Simulation summary

amorphous InGaZnO4 with 6.9 OH groups/nm², surface Zn atom (bonded to 3 O, and to Cl of the adsorbate; 3.4 Å below the adsorbate-free surface's top heavy atom) beside intact adsorbed BCl3, coverage 0.86 × 10¹⁴ cm⁻²
functional: r²SCAN ΔSCF on r²SCAN+rVV10 geometries
remark: its lab check passed, but had no case like this; one small patch, and a learned potential made the glass; the surface is metastable, as it has a lower form; a bond of the surface opens
Zn 2p3/2 CLS relative to the substrate component: 0.49 eV
Zn 2p3/2 core-level shift excluding final-state screening, relative to the same line of the substrate: 0.48 eV
Zn 2p3/2 XPS shift due to final-state effects, measured from the substrate's own peak: 0.01 eV

neutral complex [VO(C6H5O2)(OH)2] in water, tetrahedral, singlet, ligand bound by 1 phenolic O, protonated at phenolic O; ligand, in any protonation state: catecholate
functional: B3LYP-D4/C-PCM with no outer waters
harmonic wavenumber of the highest-frequency mode: 3771 1/cm

AlN (aluminum nitride), Ge–vacancy complex (Ge_Al–V_Al), most stable geometry for each charge state
functional: DD-r²SCAN
remark: not checked against measurements
relaxation volume (charge state -1, electron reservoir at the VBM): 3.9 Å^3
relaxation volume at charge -1, Fermi level at the bottom of the conduction band: -3.2 Å^3
slope of defect formation energy vs. (001) biaxial tensile strain, charge state -1, Fermi level at VBM: -248 meV/%
minimum ∂E_form/∂ε over orientations, uniaxial tension along [100] with lateral relaxation, charge state -1, Fermi level at Ev: -90 meV/%
max ∂E_form/∂ε for [100] uniaxial stress, tension positive, maximum taken over orientations, charge state q = -1, εF = VBM: -88 meV/%

BF3 adsorbed on an amorphous Si3N4 surface carrying 4.3 NH2 and 4.3 NH groups per nm², 0.86 intact molecules per nm²
functional: r²SCAN+rVV10
remark: one small patch, and a learned potential made the glass; the surface is metastable, as it has a lower form
adsorption-induced deformation energy of the surface: 0.31 eV
adsorbate contribution to the deformation energy: 1.50 eV
adsorbate-slab interaction energy, excluding deformation energies: -3.47 eV
nonlocal dispersion component of E_ads: -0.23 eV
adsorption ΔZPE: 0.02 eV
maximum harmonic frequency of the adsorbate: 1161 1/cm

thermal ALD of NbSi2 on Si-terminated NbSi2(10-12) from Nb(CH3)3Cl2, then Si2H6, doses: 10 Pa for 2 s then 100 Pa for 10 s, with 5 s purges
functional: a mean-field microkinetic model on rev-vdW-DF2 (worse than guessing on published processes)
remark: this model missed its lab check; the model has no sink for the precursor's carbon, so any that stays limits growth; some by-products' volatility is assumed; saturation is unsure, as dense layers rebuild the surface; no growth of NbSi2, with solid SiC favoured; that may be false, as this functional puts deposition too far uphill; not yet steady
net GPC (Nb, 100 °C): 0.0082 atoms/nm²
net GPC (Si, 100 °C): 0.016 atoms/nm²

AlI3(ads) on Al-terminated CuAl2(001), θ phase
functional: detailed balance with unit sticking on RPBE//rev-vdW-DF2
remark: the same calculation in rev-vdW-DF2 missed its lab check on binding energies; some starts fell apart, so it may be short-lived
log10 of the desorption rate constant in s⁻¹ at 200 °C: 4.1
log10 of the desorption rate constant in s⁻¹ at 300 °C: 6.3
log10 of the desorption rate constant in s⁻¹ at 400 °C: 7.8

clean Si(001)-2×1, strained by −1.5% in its plane, reaction SiH3CH3(g) → SiH2CH3* + H* (dissociative adsorption) at the two atoms of one dimer (bare Si and bare Si), 2.29 nm² cell
functional: RPBE//r²SCAN+rVV10
remark: r2SCAN+rVV10 missed its lab check on barriers
barrier height referenced to the adsorbed state: 0.36 eV
relative energy of the transition state (zero = separated reactants): 0.32 eV
backward reaction barrier: 1.92 eV

junction of two bcc W(110) electrodes separated by S at 12.3 atoms per nm², from bottom to top, no twist between close-packed directions
functional: GGA-PBEsol
remark: the same calculation in r2SCAN missed its lab check; an idealized interface; a small or negative work is unsure
lowest work of separation over all cuts: 0.06 J/m2

I/Cu(100) with 1.0 I atoms nm⁻² adsorbed on the originally clean surface, reaction 1/2 I2(g) → I(surface), surface area of 1.01 nm² per cell
functional: rev-vdW-DF2//r²SCAN+rVV10
remark: r2SCAN+rVV10 missed its lab check
average reaction energy from zero to this coverage: -1.88 eV

the reaction cyclo[CH(O)CHCH2CH2CHCH]* + O* → cyclo[CH(O)CHCH2CHCHCH]* + OH* on Ir(111)
functional: rev-vdW-DF2
remark: not checked against measurements
ΔrE for separately adsorbed species: -0.45 eV

amorphous Nb2O5, one Ne atom, at one cell's lowest site, centred 2.88 Å from the nearest atom of the undisturbed glass, closest contact Ne to O 2.89 Å, at rest
functional: r²SCAN+rVV10
remark: a learned potential made the glass
maximum guest harmonic frequency in the frozen-host approximation: 80 1/cm
2nd highest guest harmonic frequency in the frozen-host approximation: 70 1/cm
3rd highest guest harmonic frequency in the frozen-host approximation: 50 1/cm

interstitial H near the interface of amorphous HfO2 on amorphous Al2O3, 4.5 Å into the amorphous HfO2 from interface 2, bonded to 1 O at charge +1, bonded to 2 Hf at charge -1
functional: HSE06 hybrid DFT
remark: one site in one model; the H stays a proton, with its electrons on the stack's own atoms; this method missed its lab check
Fermi-contact term A_iso for Hf-177, atom of highest spin density, q = 0: 163.2 MHz

Al2O3/Si(001) interface, Al atom (bonded to 5 O at 1.79 to 2.04 Å; 1.9 Å into the amorphous Al2O3 from the interface) in a stack
functional: r²SCAN ΔSCF on HSE06 geometries
remark: atoms' shifts narrowly missed their lab check; one small model of the interface; the frozen core made Al's shifts 12% off in test molecules
EB − ⟨EB⟩ for Al 2p (average taken inside the amorphous Al2O3): 1.00 eV

single extra Cu atom in B- and P-containing silicate glass (BPSG) with 3 B and 2 P per 14 Si, charge: 0, configurational average over supercells
functional: r2SCAN meta-GGA
remark: not checked against measurements; the glass is a bond-switching model
effective migration barrier over 10 Å, measured from the lowest site: 1.15 eV

the reaction Al(Me-amd)(C2H5)2* → Al(Me-amd)(C2H5)* + C2H5* on Al/Ir-terminated IrAl(110), Me-amd: N,N'-dimethylacetamidinate
functional: optB88-vdW//rev-vdW-DF2
remark: the same calculation in rev-vdW-DF2 missed its lab check; the top lies below the separated reactants or products
activation energy from the adsorbed reactant: -0.02 eV
saddle-point energy with respect to the gaseous reactant: -2.18 eV

reactant complex of the gas-phase abstraction Ni(tmeda)Cl2 + H → Ni(CH3N(CH2)CH2CH2N(CH3)CH3)Cl2 + H2, doublet; tmeda: tetramethylethylenediamine
functional: r²SCAN-D4//ωB97X-D3(BJ)
remark: not checked against measurements
relative enthalpy ΔH at 298 K (isolated reactants taken as zero): -138.7 kJ/mol

PtBr3 (platinum tribromide) (R-3)
functional: rev-vdW-DF2
ω_max (no LO–TO splitting): 230 1/cm
phonon zero-point energy: 0.024 eV per atom
vibrational contribution to the molar entropy at 298 K, per mole of formula units: 168.9 J/(mol K)

the aqueous equilibrium [Ag(H2O)5]⁺ + C3H3N2⁻ ⇌ [Ag(C3H4N2)(OH)] + 4 H2O, ligand, in any protonation state: imidazole
functional: LC-ωPBE-D3(BJ)/SMD//B3LYP-D4 with no outer waters
remark: the same calculation in ωB97M-V/SMD missed its lab check; the method's mean absolute error on like measurements is 8.8 log units; a structure keeps a stray imaginary mode
log K for binding at 25 °C: 18.0

gaseous Ru(N2), name: (dinitrogen)ruthenium
functional: binary-encounter-Bethe (BEB) theory on Hartree-Fock orbitals with an ωB97M-V threshold
remark: not checked against measurements; Hartree-Fock's electronic state may differ from DFT's
σ_ion (total, electron impact, 8 eV): 0.174 Å²
σ_ion (total, electron impact, 10 eV): 1.02 Å²
σ_ion (total, electron impact, 12 eV): 2.06 Å²
σ_ion (total, electron impact, 15 eV): 3.37 Å²
σ_ion (total, electron impact, 20 eV): 5.25 Å²
σ_ion (total, electron impact, 30 eV): 7.84 Å²

aqueous conversion of [Ni(C2H3O2)(OH)(H2O)4] (octahedral, triplet, ligand bound by 1 carboxyl O) to [Ni(C2H3O2)(OH)(H2O)3] (square pyramidal, triplet, ligand bound by 1 carboxyl O), balanced by liquid water; ligand, in any protonation state: acetate
functional: LC-ωPBE-D3(BJ)/SMD//B3LYP-D4 with no outer waters
remark: not checked against measurements
ΔG° at 25 °C: 4.6 kJ/mol

gaseous SeF, name: selenium monofluoride
functional: B2GP-PLYP-D3(BJ)//ωB97X-D3(BJ)
adiabatic electron affinity (AEA): 2.18 eV

gaseous As(NH2)2⁻, singlet, anion of: diamidoarsenic
functional: ωB97X-D3(BJ)
As–N interatomic distance (central atom to ligand): 1.926 Å
angle subtended at As by two N atoms: 102 °

hydroxylated α-cristobalite SiO2(101) (single silanols, 4.9 OH/nm²), surface O atom (bonded to Si, and to Ta of the adsorbate; 0.1 Å above the adsorbate-free surface's top heavy atom) beside reacted Ta(NtBu)(NMe2)3 (turned into C10H29N4Ta (with H2 from the slab, on O)), coverage 0.61 × 10¹⁴ cm⁻²
functional: HSE06 ΔSCF on r²SCAN+rVV10 geometries
remark: its lab check passed, but had no case like this; other products may be lower
BE(O 1s) relative to E_vac of the surface prior to adsorption (single-line experimental calibration): 536.69 eV
O 1s CLS relative to the substrate component: -1.26 eV

reaction Si(CH3)2(N(CH3)2)* → N(CH3)2* + Si(CH3)2* on Mo(110)
functional: optB88-vdW//rev-vdW-DF2
remark: the same calculation in rev-vdW-DF2 missed its lab check
activation energy from the adsorbed reactant: 0.74 eV